Simulation summary

The reaction Ge2H6 → GeH3* + GeH3* (opening one of the surface's Si-O bonds) on dried non-crystalline SiO2 featuring exposed, strained Si sites and free OH groups at an areal density of 1.4 nm⁻² (1.45 nm² supercell) was studied in rev-vdW-DF2//r²SCAN+rVV10 (remark: r2SCAN+rVV10 missed its lab check on barriers; one patch of a glass that a learned potential made; the slab has a lower form), where its activation barrier (from the adsorbed state) equals 1.18 eV and its transition-state energy (relative to the separated reactants) equals 0.71 eV.
The reaction Ge2H6(g) → GeH3* + GeH3* (dissociative adsorption) at the two atoms of one dimer (bare Ge and bare Ge) on Ge0.875Sn0.125(001)-(2×1) with H background coverage around the reaction site, fully strained to Ge (−1.9%) (2.56 nm² surface cell) was studied in r²SCAN+rVV10 (remark: not checked against measurements; one random arrangement of the alloy), where its adsorption energy before reaction (negative if bound) equals -0.54 eV and its reaction energy (from the separated reactants to the product) equals -2.01 eV.